gaseous AlH2Et (name: ethyldihydridoaluminium) was studied in PBE0-D3(BJ)//ωB97X-D3(BJ) (remark: not checked against measurements), where its EA_ad equals 0.33 eV and its VDE of the anion equals 0.96 eV.
Trimethylaluminium adsorbed on a full inhibitor layer of bis(dimethylamino)dimethylsilane (bound by SiMe2(NMe2)2 → SiC4H12N* + C2H6N*; 1.3 per nm²), less one molecule per cell, on clean W(110) surface (surface cell area 1.48 nm²) was studied in transition-state theory on optB88-vdW//r2SCAN+rVV10 (remark: not checked against measurements; with estimated vibrations), where its Arrhenius desorption activation energy of the intact molecule at 250 °C equals 1.89 eV, its log10 of the first-order rate constant for molecular desorption in s⁻¹ at 150 °C equals -3.2, its log10 of the first-order rate constant for molecular desorption in s⁻¹ at 250 °C equals 1.1 and its log10 of the first-order rate constant for molecular desorption in s⁻¹ at 350 °C equals 4.0.
An F atom (bonded to S, and to Hf of the surface) of intact adsorbed SF6 on clean (-111)-oriented monoclinic HfO2 surface (surface concentration Γ = 0.76 nm⁻²) was studied in r2SCAN on r2SCAN+rVV10 geometries (remark: less sure, as electrons probably drifted into a level that the hole pulls down), where its F Bader charge (core-hole state, incl. hole charge) equals 0.02 e and its Bader electron gain ΔN of the adsorbate in response to core ionization (overestimates the transferred charge) equals 0.15.
the gas-phase reaction SiCl(CH3)3 + Si(NH2)4 → Si(CH3)3(NHSi(NH2)3) + HCl (second reactant: a molecular model of an amino group; surface modeled: silicon nitride) was studied in PW6B95-D3(BJ)//ωB97X-D3(BJ) (remark: not checked against measurements), where its enthalpy change of the reaction at 298 K equals 42.7 kJ/mol.
Within PBEsol on HSE06 geometries, the Cu_C defect in diamond (carbon) (charge -1, spin 1, about C2v symmetry, nucleus: C with 4 C at 1.53 to 1.55 Å, 3.93 Å from the atom with the most spin, mean of 2 alike) is found to have a ¹³C isotropic hyperfine parameter a_iso of 13.1 MHz, a dipolar ¹³C hyperfine coupling constant T (A∥ = a_iso + 2T) of 1.90 MHz and a spin density integrated over the atom's Voronoi cell of 0.029 electrons.
a free-standing (111) slab of monoclinic (P21/c) ZrO2 with 2 cation layers (no adsorbates) was studied in one-shot HSE06 on r2SCAN+rVV10 orbitals and geometries (remark: not checked against measurements; the k-mesh can miss a band edge), where its EA (bulk band edge, mean of both faces) equals 2.62 eV.
Within optB88-vdW//r2SCAN+rVV10, an inhibitor layer of butanethiol (bound by BuSH → C4H9S* + ½ H2) on Mo(110), with half a layer of O in threefold hollows (2×1) (1.82 nm² cell) (remark: r2SCAN+rVV10 missed its lab check on layers' densities and losses) is found to have an incremental reaction energy per molecule from 3.3 to 3.9 molecules per nm² of -1.55 eV, an incremental reaction energy per molecule from 3.9 to 4.4 molecules per nm² of -1.06 eV, an incremental reaction energy per molecule from 4.4 to 5 molecules per nm² of -1.08 eV and an incremental reaction energy per molecule from 5 to 5.5 molecules per nm² of -0.37 eV.
Within DFT-r2SCAN, the Ag_Ga defect in gallium nitride (GaN) (total spin moment of 3 μB in the +1 charge state and 2 μB in the 0 charge state) (remark: such energies were too low in their lab check) is found to have a vertical transition energy for radiative electron capture, initial charge state +1 of 1.75 eV and a vertical hole photoionization energy of the defect in charge state +1 of 0.62 eV.
Within ωB97M-V//r2SCAN+rVV10, the reaction [C2H3O2]* + Ru(tmm)(CO)3 → [C2H3O2]Ru(tmm)(CO)2* + CO (Ru(tmm)(CO)3 = tricarbonyl(trimethylenemethane)ruthenium) at a full inhibitor layer of acetic acid (bound by AcOH + OH* → C2H3O2* + H2O; 4.1 per nm²) on a-TiO2 (4.1 OH/nm²) (surface cell area 1.46 nm²) (remark: not checked against measurements; its electronic state is in doubt; one patch of a glass that a learned potential made) is found to have an adsorbed-product state energy with respect to the isolated reactants of 0.40 eV and a ΔE, separated reactants → separated products of 0.68 eV.
gaseous HfI3 (name: hafnium triiodide) was studied in B2GP-PLYP-D3(BJ)//ωB97X-D3(BJ) (remark: not checked against measurements; probably a little low, as the bonds to iodine come out too short), where its EA (vertical) equals 1.20 eV.
SiHCl3* → SiCl3* + H* on the Si-terminated (10-11) surface of hexagonal MoSi2 was studied in RPBE//rev-vdW-DF2 (remark: not checked against measurements), where its Δ_rE for separately adsorbed species equals -0.39 eV.
Within RPBE//rev-vdW-DF2, cleavage of the Al–N(CH3)2 bond in adsorbed Al(N(CH3)2)Br2, yielding AlBr2* + N(CH3)2*, on Al/Sc-terminated Al3Sc(111) (remark: this method puts whole depositions too far uphill) is found to have a Δ_rE for separately adsorbed species of 0.21 eV.
the reaction Ru(CH3C(CH)C(CH2)CH3)* → Ru* + CH3C(CH)C(CH2)CH3* on Ru/Si-terminated CsCl-type RuSi(110) was studied in RPBE//rev-vdW-DF2 (remark: this method puts whole depositions too far uphill), where its Δ_rE for separately adsorbed species equals 1.20 eV.
the gas-phase dissociation ZrCl2(OiPr)⁻ → ZrCl2 + OiPr⁻ was studied in ωB97M-V//ωB97X-D3(BJ) (remark: not checked against measurements), where its reaction energy for dissociation at 0 K equals 4.56 eV.
Within PBE0-D3(BJ)/SMD//B3LYP-D4, the aqueous cleavage of the Ge-Si bond of Ge(SiH3)F2-SiH3 (a cluster model of SiGe) by F⁻ (3 further explicit waters, etchant at 1 mol/L, associative path) (remark: this method missed its lab check; the change with temperature is unreliable; B3LYP-D4 and ωB97M-V disagree, so the saddle may be misplaced; ωB97M-V's barriers for Ge and SiGe are far above those from measured etch rates) is found to have a decadic logarithm of the Eyring–Polanyi rate per bond in s⁻¹ at 80 °C with etchant at 1 mol dm⁻³ of -8.9.
Si substituting for Al at the coincidence interface of NiAl(110) with Ru(0001) (one solute atom per 0.93 nm², matched at 8:15 surface cells, rotated by 30°, Ru strained by -0.2% and -2.2%) was studied in DFT-PBEsol (remark: the same calculation in r2SCAN missed its lab check; an idealized interface, with no sites tried inside the Ru; the conductor would break within itself first), where its Rice-Wang change in work of separation per solute atom, solute on the NiAl fracture surface (negative if embrittling) equals -0.01 eV.